{"formula": "La3BiFe4O12", "sg": "Pm", "xc": "r2SCAN linear response, Monte Carlo", "antiferromagnetic ordering temperature T_N from linear-response exchange parameters [K]": 637}
{"formula": "Sc2 Te4 V1", "sg": "No. 8", "xc": "r2SCAN linear response, Monte Carlo", "antiferromagnetic ordering temperature T_N from linear-response exchange parameters [K]": 26}